Y_Hf–V_O pair at the 180° domain wall lying in the (010) plane of the polar o-phase (Pca2₁) of HfO2, tetragonal mode unflipped at the wall, zero polar-layer shift, total defect charge +1, sites (0, 0, 0) and (0.25, -0.25, 0.25) of the nonpolar prototype cell, 3-fold O site, areal pair density 1/(53 Å²); r²SCAN+rVV10; shortest bond length of Y at its most favourable position at the domain wall: 2.14 Å; Bader charge of Y at its most stable site at the domain wall: 2.24 e; shortest yttrium bond in the energetically preferred domain: 2.11 Å; Y Bader charge in the more stable domain: 2.22 e
Y_Al at the 180° domain wall parallel to (11-20) in hexagonal wurtzite AlN, IDB in the armchair configuration, defect charge q = 0, DW area of 107 Å² per defect; r²SCAN+rVV10; shortest bond length of Y at its most favourable position at the domain wall: 2.16 Å; Bader charge of Y at its most stable site at the domain wall: 1.97 e; shortest yttrium bond in the energetically preferred domain: 2.16 Å; Y Bader charge in the more stable domain: 1.97 e